{"compound": "monoclinic AgIn4AuSn4", "space_group": "C2, #5", "method": "PET-OMat-S (machine-learned potential)", "bulk modulus [GPa]": 46}